DFT results

Calculations on Ga₅SmNd₂O₁₂ (space group I4₁/acd) with r2SCAN yield a volume of 12.2 Å³/atom.

With HSEsol, we obtain for AuZnSCl (space group Pmc2₁) a static permittivity of 6.1.

Calculations on ordered In₀.₈Ga₀.₂ (space group I4/m) with r²SCAN+rVV10 yield a calculated band gap of 0.00 eV.

Calculations on Mo₃Y₂O₁₂ (space group C2/c) with r2SCAN yield an energy of formation of -2.73 eV/atom.

Calculations on VCs₃Te₃S (space group Pnma) (temperature: 300) with Boltzmann equation in r²SCAN+rVV10 yield a mean lattice thermal conductivity at 300 K by the Boltzmann equation in r2SCAN of 0.29 W/(m K), a lattice thermal conductivity in its worst direction at 300 K by the Boltzmann equation in r2SCAN of 0.28 W/(m K), a ratio of the best direction's lattice thermal conductivity to the worst's at 300 K by the Boltzmann equation in r2SCAN of 1.04, a mean width of the phonons, as a share of their frequency, in r2SCAN with dispersion forces at 300 K of 4.5 % and a share of the lattice thermal conductivity that is tunnelling between modes in r2SCAN with dispersion forces at 300 K of 32 %.

With r2SCAN, we obtain for GaMn₃BaKAs₄ (space group P2) a volume of 23.6 Å³/atom.

With r²SCAN+U, we obtain for V₄Ta₂O₉ (space group C2/c) a largest atomic moment of 2.05 μB, a magnetisation of 0.00 T and a lead of parallel spins over the best other order of -198 meV per magnetic atom.

With r2SCAN, we obtain for BiPbSbTe (space group R3m) a volume of 35.0 Å³/atom.